Calculated properties

LAK on r2SCAN geometries run on In-Ga-Zn oxide (amorphous, 2:3:1 metal atomic ratio), Zn atom (bonded to 4 O; 3.90 Å from the defect) at an O vacancy holding one H (charge -1; as H on metal; the missing O was bonded to 1 In, 1 Ga and 1 Zn; nearest metals In at 1.8 Å, Zn at 2.1 Å, Ga at 2.3 Å, In at 3.2 Å and In at 3.3 Å) (remark: such values missed their lab check; a learned potential made the glass; it may ionize in a larger cell; metals trap two of the electrons, and in HSE06 such forms are almost never as stable as charge +1; includes a lasting rearrangement of the glass; the sign means little, as η is near 1) finished: ⁶⁷Zn quadrupolar coupling constant C_Q = -19.2 MHz
HSE06 (partly with r2SCAN force constants) + T-matrix run on 3C-SiC (space group F-43m), interstitial Au, charge +1 (remark: not checked against measurements; the defect's scattering is probably a little low; a charged defect's resonance can depend on the cell's size; from a small supercell, whose images affect the defect strongly) finished: minimum resonant phonon-scattering frequency, sharp or broad, from the phase shifts δ(ω) = 2.2 THz
r2SCAN ΔSCF on r2SCAN+rVV10 geometries run on trimethylsilylated α-cristobalite SiO₂(101) (2.4 OSiMe3/nm², 2.4 OH/nm²), S atom (bonded to O of the surface; accepting 2 H bonds from O) of adsorbed atomic S, adsorbed at a surface density of 0.61 × 10¹⁴ per cm² (remark: not checked against measurements; one of several forms of this termination; at best metastable, as a reacted form is lower; less sure, as electrons probably drifted into a level that the hole pulls down) finished: S 2p3/2 core-level shift with respect to S bound to 2 H atoms in gaseous H₂S = -2.50 eV, S 2p3/2 final-state shift (screening part only) vs. S bonded to 2 H in H₂S(g) = -2.05 eV
HSE06 on r2SCAN geometries run on single layer of WS₂, one impact of a neutral 25 eV Ar atom, θ = 0°, impact point 0.1 Å from the topmost atom, S, trajectory 0.10 Å from top-level S and 1.73 Å from W lying 1.6 Å beneath the top, T = 0 K, at the instant of maximum force on the projectile (remark: not checked against measurements; one trajectory, not a mean) finished: relative potential energy (reference: substrate at rest, projectile far from the surface) = 12.87 eV
r2SCAN meta-GGA run on non-crystalline InGaZnO₄ formed by cooling at 270 kelvin per picosecond, O atom (bonded to 3 In; 3.74 Å from the defect) at an O vacancy with one H 3.6 Å away (charge -1; as H on metal; the missing O was bonded to 2 In and 1 Ga; the metals nearest to the vacant site are Zn at 1.5 Å, In at 1.9 Å, Zn at 2.1 Å, Zn at 2.6 Å and Ga at 3.0 Å) (remark: not checked against measurements; a learned potential made the glass; metals trap two of the electrons, and in HSE06 such forms are almost never as stable as charge +1; includes a lasting rearrangement of the glass; without the cell's charged background, about 0.2 eV higher per unit of positive charge; with the core hole its sign may differ) finished: initial-state chemical shift of the O 1s binding energy from its mean in the defect-free film = -0.41 eV, initial-state chemical shift of the O 1s XPS binding energy from the same atom's defect-free value = 0.06 eV
ωB97M-V/SMD//B3LYP-D4 run on wet-etch step in which aqueous HF₂⁻ breaks the Ge-Si bond of the SiGe cluster model GeH₂(SiH₃)-SiH₃, +1 explicit H2O, [etchant] = 1 M, direct attack, no adduct formed (remark: this method missed its lab check; with so few waters the separated reactants lie too high, so the etchant seems too reactive) finished: E_el(reactant complex) − E_el(separated reactants) = -18.3 kJ/mol, electronic energy of the transition state relative to the separated reactants (Si-F forms, Ge-F forms, Ge-Si breaks and H transfer) = 120.1 kJ/mol, ΔE_elec of the product complex vs. separated reactants = -26.2 kJ/mol
ωB97M-V/SMD//B3LYP-D4 run on fourth intermediate in the aqueous cleavage of the Si-N bond of SiF2-NH in the ring SiF2NH(SiH2NH)3 (a cluster model of silicon nitride) by water (helped by H3PO4), 3 further explicit waters, etchant at 1 mol/L, associative path; at this point: adduct finished: Wiberg bond index of the Si–N bond to the leaving group = 0.50, q_IAO(central Si) = 1.85 e, leaving-nitrogen IAO charge = -0.94 e
LC-ωPBE-D3(BJ)/SMD//B3LYP-D4 run on the aqueous oxidation of the Si-H bond of Si(OSiH3)3-H (a cluster model of silicon's native oxide) by Cl2, 3 further explicit waters, etchant at 1 mol/L, one-step oxidation (remark: this method missed its lab check) finished: ΔG of the reactant complex vs. separated reactants (25 °C) = 40.5 kJ/mol, Gibbs energy of the transition state relative to the separated reactants (Si-O forms, H-Cl forms, Si-H breaks, Cl-Cl breaks and H transfer, 25 °C) = 47.6 kJ/mol, Gibbs energy ΔG of the post-reactive complex relative to the reactants at infinite separation (25 °C) = -306.4 kJ/mol
r2SCAN meta-GGA run on amorphous In-Ga oxide (In:Ga = 1:5), O atom (bonded to 2 In and 1 Ga; 3.97 Å from the defect) at an O vacancy holding one H (charge -1; as H on metal; the missing O was bonded to 1 In and 2 Ga; nearest metals In at 1.9 Å, Ga at 2.0 Å, Ga at 2.8 Å, Ga at 3.5 Å and Ga at 3.6 Å) (remark: such values missed their lab check; a learned potential made the glass; it may ionize in a larger cell; metals trap two of the electrons, and in HSE06 such forms are almost never as stable as charge +1) finished: electric quadrupole coupling constant C_Q of the O-17 nucleus = 5.64 MHz, asymmetry parameter of the nuclear quadrupole interaction = 0.25
r2SCAN+rVV10//rev-vdW-DF2 run on reaction Pt(MeCp)(CH3)2* → Pt(CH3)2* + (MeCp)* on Si-terminated PtSi(011) (axes b < a < c) (remark: the same calculation in rev-vdW-DF2 missed its lab check) finished: E_a from the adsorbed reactant = 0.35 eV
r2SCAN meta-GGA run on palladium silicide (space group P-62m), Re-on-Pd substitution (RePd), lowest-energy inequivalent site finished: QTAIM atomic charge q(Re) = -0.14 e, Re site moment, m(Re) = 0 Bohr magnetons, V_rel = 2.3 Å³, closest Re-Si contact = 2.48 Å, closest Re-Pd contact = 2.87 Å
r2SCAN molecular dynamics run on initially clean W(110) with 28.3 H atoms added per nm², recoil ejection of WH from the surface, kick along the outward normal to the group WH as a whole, which has 10 W-W and 4 W-H bonds to the surface and whose W lies 1.73 Å below the highest atom, 0.85 nm² cell at 0 K, one trajectory after a recoil of 11.28 eV, the departing fragment being the kicked atoms with any ligands that hung on them, less any that have broken away finished: rise of the departing fragment at a time of 16.19 fs = 0.54 Å, rise of the departing fragment at a time of 31.8 fs = 1.02 Å, rise of the departing fragment at a time of 50.73 fs = 1.54 Å, rise of the departing fragment at a time of 71.3 fs = 2.01 Å, rise of the departing fragment at a time of 96.99 fs = 2.51 Å, rise of the departing fragment at a time of 130.39 fs = 3.01 Å
HSE06 hybrid DFT run on rutile germanium dioxide, As–F complex (AsGe–FO), charge +1, spin 1/2, about Cs symmetry, nucleus: O with 3 Ge at 1.87 to 1.91 Å, 4.33 Å from the atom with the most spin, mean of 2 alike (remark: this charge is never the stable one) finished: a_iso(¹⁷O) = -14.2 MHz, ¹⁷O dipolar hyperfine coupling T (A∥ = a_iso + 2T) = -1.77 MHz, C_Q(¹⁷O) = 8.09 MHz, nuclear quadrupole coupling asymmetry η = 0.06, integrated spin magnetization in the atom's Voronoi volume = 0.011 electrons, spin-up minus spin-down s occupation in the atom's PAW sphere = 0.002 electrons
r2SCAN meta-GGA run on iridium monosilicide (space group Pnma), MnP-type, b < a < c, uniaxial tension along [010], all other stress components relaxed finished: elastic strain energy per atom under a tensile strain of 1% = 0.4 meV/atom, elastic strain energy per atom under a tensile strain of 2.5% = 1.9 meV/atom, elastic strain energy per atom under a tensile strain of 5% = 5.9 meV/atom, elastic strain energy per atom under a tensile strain of 7.5% = 12.7 meV/atom, elastic strain energy per atom under a tensile strain of 10% = 23.8 meV/atom, elastic strain energy per atom under a tensile strain of 12.5% = 39.7 meV/atom
HSE06 on r2SCAN geometries run on In-Ga-Zn oxide (amorphous, 1:3:6 metal atomic ratio), Zn atom (neighbours O at 1.89, 1.95, 1.97 and 2.00 Å; nearest metal Ga at 3.10 Å; 3.9 Å from the defect) at an O vacancy holding one H (charge 0; as H on metal; the missing O was bonded to 4 Zn; nearest metals Zn at 1.8 Å, Zn at 2.2 Å, Zn at 2.8 Å, Zn at 2.9 Å and In at 3.4 Å) (remark: a learned potential made the glass; it may ionize in a larger cell; this form is never the stable one in HSE06) finished: s-like net spin within the atom's PAW radius = 0.003 electrons, on-site p spin magnetisation within the PAW radius = 0.003 electrons, d component of the site-projected spin magnetisation (PAW sphere) = 0.001 electrons
rev-vdW-DF2 run on NO adsorbed on Ru(0001) precovered with 1.3 dmpd per nm², 1.59 nm² cell, dmpd: 2,4-dimethylpentadienyl finished: Bader charge on the adsorbate (net) = -0.73 e, change in surface work function after adsorption = 0.18 eV, upper end of the adsorbate's harmonic vibrational spectrum = 1356 cm⁻¹
r2SCAN-D4/SMD//B3LYP-D4 run on the aqueous cleavage of the Si-H bond of Si(GeH3)3-H (a cluster model of SiGe) by water (helped by NH3), 3 further explicit waters, etchant at 1 mol/L, associative path (remark: this method missed its lab check) finished: activation free energy at 25 °C (largest rise from the reactants or any earlier minimum) = 89.7 kJ/mol, log₁₀(k_TST/s⁻¹) per bond (25 °C, [etchant] = 1 M) = -2.9
transition-state theory on PBEsol with r2SCAN+rVV10's prefactor run on isolated Al adatom at an W-alloyed B-type step edge on Al(111) (W in alternate edge sites) (remark: the same calculation in r2SCAN+rVV10 missed its lab check on barriers; the added element's arrangement is assumed) finished: hopping rate per path along the step edge, at its foot, at 25 °C = 0.00013 s⁻¹, hopping rate per path along the step edge, at its foot, at 100 °C = 0.27 s⁻¹, hopping rate per path along the step edge, at its foot, at 250 °C = 1600 s⁻¹, hopping rate per path along the step edge, at its foot, at 400 °C = 200000 s⁻¹
LAK on r2SCAN geometries run on In-Ga-Zn oxide (amorphous, 10:1:1 metal atomic ratio), Zn atom (bonded to 4 O; to 5 O without the defect; 3.49 Å from the defect) at interstitial H (charge -1; as a hydroxyl; nearest metals In at 2.6 Å, In at 2.6 Å, In at 2.7 Å, In at 2.8 Å and In at 3.1 Å) (remark: such values missed their lab check; a learned potential made the glass; it may ionize in a larger cell; metals trap two of the electrons, and in HSE06 such forms are almost never as stable as charge +1) finished: ⁶⁷Zn quadrupolar coupling constant C_Q = -24.0 MHz
HSE06 ΔSCF run on amorphous Al₂O₃/amorphous InGaZnO₄ heterostructure, In atom (bonded to 1 N at 2.12 Å and 5 O at 2.17 to 2.45 Å; bonded to the added N; 1.0 Å into the amorphous InGaZnO4 from the interface) at an O vacancy with added N (charge -1; 0.1 Å into the amorphous InGaZnO4 from the interface) in a stack (remark: atoms' shifts narrowly missed their lab check; one small model of the interface; includes a wider rearrangement of the stack) finished: In 3d BE shift (reference: mean peak position inside the amorphous InGaZnO₄, defect absent) = -0.65 eV
r2SCAN with HSE06 band edges + a polaron self-interaction correction run on ZrSiO4 (space group I41/amd), K on Si's site (remark: a charge may not be stable) finished: 0–0 transition energy for electron capture starting from charge state -2 = 3.45 eV, d_FC (electron capture, initial charge state -2) = 1.51 eV, mean phonon energy ħω for electron capture at q = -2 = 70 meV, lower-bound estimate of the Huang–Rhys parameter S for electron trapping in charge state -2 = 21.6, classical barrier for electron capture by multiphonon emission at a center of charge -2 = 0.62 eV, full width at half maximum of the emission band at 300 K for electron capture at charge -2 = 0.82 eV
B3LYP-D4/C-PCM run on wet-etch step in which aqueous OH⁻ breaks the Si-H bond of the silicon model cluster Si(SiH₃)₃-H, no further explicit solvent waters, etchant at 1 M, associative pathway (remark: this method missed its lab check; with so few waters the barrier may be far off) finished: Gibbs free energy increase at 25 °C between the two points that define the ωB97M-V barrier = 48.4 kJ/mol
RPBE//rev-vdW-DF2 run on surface dissociation step HfHF* + * → HfF* + H* on Hf/N-terminated HfN(100) (remark: this method puts whole depositions too far uphill) finished: reaction energy for separately adsorbed reactants and products = 0.57 eV
PBE0-D3(BJ)/SMD//B3LYP-D4 run on Sc–O bond cleavage in Sc(OH)₂(H₂O)-OSc(OH)₂(H₂O) (a cluster model of Sc₂O₃) by HF in aqueous solution, extra explicit waters: 3, etchant: 1 M, path: new group binds to the metal first (remark: this method missed its lab check; includes the metal's uptake of water; the metal may hold too few waters; forms with a further bridge, which can be much lower, were left out) finished: ΔG of the reactant complex vs. separated reactants (25 °C) = -73.5 kJ/mol, ΔG_TS1 relative to the sum of the isolated reactants (Sc–F bond making, T = 25 °C) = -47.7 kJ/mol, Gibbs energy with respect to the infinitely separated reactants of the intermediate with the bond intact and a new group other than water coordinated to the metal at 25 °C = -98.7 kJ/mol, ΔG_TS2 relative to the free reactants (Sc-O breaking, T = 25 °C) = -65.7 kJ/mol
HSE06 on r2SCAN+rVV10 geometries run on unsupported 8-cation-layer (101) slab cleaved from ferroelectric o-HfO₂ (Pca21), P ∥ c, F⁻(ads) on the P+ face and H⁺(ads) on the P− face, 1 of each per 36 Å² cell (remark: not checked against measurements; the bare film is only metastable; sensitive to the arrangement of H) finished: change in ionization potential relative to the bare film (from the bulk VBM, averaged over both surfaces) = -0.19 eV
r2SCAN + transition-state theory with a kT/h prefactor run on germanium dangling bond with two Si back-bonds and one Ge back-bond near the SiO₂/Si₀.₅Ge₀.₅(001) interface, Si₀.₅Ge₀.₅ relaxed, 0.5 Å into the Si0.5Ge0.5 from interface 2, total charge 0, reaction: Ge-H + HF → Ge-F + H2 (remark: one path at one site in one model; not checked against measurements) finished: lg(k_f/s⁻¹), ZPE-corrected, at 125 °C = -3.8, lg(k_f/s⁻¹), ZPE-corrected, at 400 °C = 3.3
r2SCAN + one-dimensional multiphonon theory with HSE06 coupling run on gallium arsenide, N–H complex (N(As)–Hᵢ), total spin moment of 1 μB in the 0 charge state and 0 μB in the -1 charge state, with a metastable structure in the -1 charge state (remark: one charge would lose its carrier to a band; such values missed their lab check badly, and real capture can be far faster) finished: direct NMP electron capture cross section, 300 K, charge state 0 = 1.8e-17 cm²
HSE06 on r2SCAN geometries run on amorphous In-Ga-O with In:Ga = 1:2, In atom (bonded to 6 O; 2.82 Å from the defect) at interstitial H (charge -1; as H on metal; nearest metals Ga at 1.6 Å, Ga at 2.2 Å, Ga at 2.6 Å, In at 2.8 Å and Ga at 3.1 Å) (remark: such values missed their lab check, which had only other elements; a learned potential made the glass; usually not the lowest form at this charge) finished: nuclear quadrupole interaction constant C_Q(¹¹⁵In) = 141 MHz
HSE06 hybrid DFT run on As-vacancy defect near the interface of pseudomorphically strained Al₀.₂₅Ga₀.₇₅As on GaAs(001), 2.1 Å from interface 1 on the Al₀.₂₅Ga₀.₇₅As side, at a site with 1 Al and 3 Ga nearest neighbours (remark: one site in one model; one charge is only metastable; this method missed its lab check) finished: vertical CTL from q = +2 to q = +1 with respect to the GaAs VBM = 0.39 eV, E(q = +1, geometry of q = +2) − E(q = +1, relaxed geometry) = 0.69 eV, configuration-coordinate difference ΔQ between the +2 and +1 charge states = 10.3 amu^½ Å
PBEsol with a finer k-mesh on r2SCAN+rVV10 geometries run on shorted capacitor of wurtzite Al0.67Sc0.33N (0001) on Pt(111) and under W-ended WN(0001), 8 cation planes thick, ordered alloy with zigzag chains of the rarer cation, fcc Pt and NiAs-type WN strained to fit the film, abrupt single-domain model (remark: not checked against measurements) finished: energy per unit area for upward polarization relative to downward = 2.11 J m⁻²
optB88-vdW//rev-vdW-DF2 run on reaction Co(tmeda)Cl2(g) → Co(s) + CH3N(CH3)CHCHN(CH3)CH3(g) + Cl2(g) + H2(g), tmeda: tetramethylethylenediamine (remark: this method missed its lab check, putting depositions too far uphill) finished: ΔE_el for the reaction = 3.60 eV, Gibbs free energy of reaction at 200 °C and 1 bar partial pressure of each gas = 1.97 eV, Gibbs free energy of reaction at 300 °C and 1 bar partial pressure of each gas = 1.70 eV, Gibbs free energy of reaction at 400 °C and 1 bar partial pressure of each gas = 1.42 eV
binary-encounter-Bethe (BEB) theory on G0W0 levels//ωB97X-D3(BJ) run on gaseous [InH3]2, name: indium trihydride dimer (remark: not checked against measurements) finished: electron energy at the peak of the ionisation cross section = 72 eV